Computed values

Compound & Symmetry & Case & Method & Remark & Result \\
\hline
neutral hydrolysis of the Ta–N bond of TaO(OH)$_{2}$-NHTaO(OH)$_{2}$ (a model cluster for the oxidized tantalum nitride surface) in water & - & 3 further explicit waters, in pure water, hydrolysis & r2SCAN-D4/SMD//B3LYP-D4 & this method missed its lab check; the change with temperature is unreliable; the metal has fewer neighbors than in many solids, so may react far more easily than its film; the metal may hold too few waters; ωB97M-V's barriers on metals are below measured ones; forms with a further bridge, which can be much lower, were left out & log₁₀(k$_{TST}$/s⁻¹) per bond (pure H₂O, 80 °C) 6.3 \\
the reaction HfHCp(NH)* → HfH(Cp)* + NH* on Hf/N-terminated HfN(100) & - & - & harmonic transition-state theory on optB88-vdW//rev-vdW-DF2 & the same calculation in rev-vdW-DF2 missed its lab check on barriers & log₁₀ of the forward rate constant k$_{f}$ (s⁻¹) at 200 °C -11.3; log₁₀ of the forward rate constant k$_{f}$ (s⁻¹) at 300 °C -7.1; log₁₀ of the forward rate constant k$_{f}$ (s⁻¹) at 400 °C -4.1; common logarithm of the rate constant of the back reaction in s⁻¹ per site, at 300 °C and unit coverages 8.9 \\
magnesium monoxide & Fm$\bar{3}$m & Pt$_{\mathrm{Mg}}$ center, net spin 1 μB at charge -1 and 0 μB at charge -2 & HSE06 hybrid DFT & - & transition level ε(−1/−2) measured from the VBM 5.50 eV; transition level ε(−1/−2) measured down from the CBM 1.04 eV \\
O interstitial near the amorphous HfO$_{2}$/monolayer WSe$_{2}$ interface & - & 0.1 Å into the monolayer WSe2 from interface 1, bonded to 1 Hf + 1 Se at charge 0, bonded to 3 Hf at charge -2, Fermi level at the VBM of monolayer WSe2, against O2 molecules & HSE06+D3(BJ) & one site in one model; includes a wider rearrangement of the stack; not converged with the cell's size; not checked against measurements & defect formation energy in charge state 0 -0.49 eV; defect formation energy in charge state -1 0.24 eV \\
Sn at the Ir Σ3 (112)[1$\bar{1}$0] symmetric tilt GB (fcc) & - & substituting on the most open Ir site, one solute atom per 0.72 nm² & r2SCAN meta-GGA & this method missed its lab check & segregation energy relative to a substitutional site in bulk Ir (negative = favorable segregation) -0.56 eV \\
wurtzite gallium mononitride & - & (Mn$_{\mathrm{Ga}}$–Cd$_{\mathrm{Ga}}$) defect complex, charge -1, spin 2, about Cs symmetry, nucleus: Ga with 4 N at 1.94 to 1.95 Å, 3.2 Å from the atom with the most spin, mean of 2 alike & PBEsol on HSE06 geometries & the isotropic part lacks core polarization & ⁶⁹Ga isotropic hyperfine coupling 17.7 MHz; anisotropic part (A∥ − a$_{iso}$)/2 of the ⁶⁹Ga hyperfine interaction 0.87 MHz \\
cubic diamond (carbon) & - & (S$_{\mathrm{C}}$–N$_{\mathrm{C}}$) defect complex, charge +2, spin 1/2, about C3v symmetry, nucleus: C with 1 N at 1.49 Å and 3 C at 1.52 to 1.56 Å, 1.49 Å from the atom with the most spin, mean of 3 alike & PBEsol on HSE06 geometries & - & A$_{iso}$(¹³C) -2.24 MHz; dipolar ¹³C hyperfine coupling constant T (A∥ = a$_{iso}$ + 2T) 1.19 MHz; N↑ − N↓ in the atom's Voronoi cell -0.001 electrons \\
reaction Rh(EtCp)(chd)* + O* → Rh(cyclo[CH2CHCHCHCHCH])(EtCp)* + OH* on Rh(111) precovered with 7.6 O per nm² & - & 1.57 nm² cell, chd: 1,3-cyclohexadiene & RPBE//rev-vdW-DF2 & the layer has a lower arrangement that the search missed; the search may have missed a lower arrangement of the layer; it binds differently on the clean surface; the clean surface's cell may differ in width & ΔΔE_TS (covered − clean, each vs. gas phase) -0.38 eV \\
the gas-phase ligand exchange Ta(CH3)4Cl + Al(CH3)3 → Ta(CH3)5 + Al(CH3)2Cl & - & - & r2SCAN-D4//ωB97X-D3(BJ) & not checked against measurements & molar reaction enthalpy Δ$_{r}$H at T = 298 K 14.8 kJ/mol \\
CO adsorbed on the Al/Co-terminated (110) surface of CoAl precovered with Al at 13.2 nm⁻² & - & 0.91 nm² cell & optB88-vdW//rev-vdW-DF2 & the same calculation in rev-vdW-DF2 missed its lab check on clean surfaces & chemisorption or physisorption energy (negative if bound) -1.38 eV; change in adsorption energy relative to the clean surface (positive = weaker binding) 0.84 eV \\
gaseous PdCpH & - & name: (cyclopentadienyl)hydridopalladium & r2SCAN-D4//ωB97X-D3(BJ) & - & electronic energy difference (triplet minus singlet) 0.28 eV \\
regular Ga atom (as a self-trapping site) near the interface of amorphous Al2O3 on amorphous InGa3Zn2O8 & - & 4.1 Å into the amorphous InGa3Zn2O8 from interface 1, at a site bonded to 4 O, Fermi level at the VBM of amorphous InGa3Zn2O8 & HISS & one site in one model; not checked against measurements & E$_{form}$ in charge state q = 0, referenced to the as-built neutral configuration 0.00 eV \\
non-crystalline Al$_{2}$O$_{3}$ layer over a non-crystalline In$_{3}$GaZn$_{2}$O$_{8}$ underlayer & - & Al atom (bonded to 1 H at 1.67 Å and 3 O at 1.73 to 1.77 Å; bonded to the added H; 0.4 Å into the amorphous Al2O3 from the interface) at an O vacancy with added H (charge +1; 0.8 Å into the amorphous In3GaZn2O8 from the interface) in a stack & r2SCAN ΔSCF on HSE06 geometries & atoms' shifts narrowly missed their lab check; one small model of the interface; the frozen core made Al's shifts 12% off in test molecules & Al 2p core-level shift with respect to the mean binding energy in the interior of a-Al$_{2}$O$_{3}$ without the defect 0.22 eV \\
reaction Ti(N(CH3)2)2Cl2* → Ti(CH3NCH2)(N(CH3)2)Cl2* + H* on Al-terminated Al3Ti(110) precovered with 17.1 Al per nm² & - & 1.4 nm² cell & r2SCAN+rVV10//rev-vdW-DF2 & the same calculation in rev-vdW-DF2 missed its lab check on clean surfaces' barriers & E$_{TS}$ − E$_{IS}$, with the adsorbed reactant as initial state 1.17 eV; transition-state energy referenced to the vapor-phase reactant 0.39 eV \\
gallium(III) antimonide-I & - & Cu$_{\mathrm{Ga}}$ center, charge -2 & DFT (PBEsol) & the host's gap nearly or wholly closes in this functional & isotropic on-site force constant of Cu 6.6 eV/Å² \\
m-hafnium(IV) oxide & - & (Cu$_{\mathrm{i}}$–Lu$_{\mathrm{Hf}}$) defect complex, charge 0, atom: O with 1 Cu at 1.89 Å, 2 Hf at 2.06 to 2.16 Å and 1 Lu at 2.22 Å, 1.9 Å from the defect & r2SCAN meta-GGA & - & ground-state partial charge on oxygen from Bader analysis -1.28 e; Δq$_{Bader}$(O) relative to the pristine bulk 0.02 e \\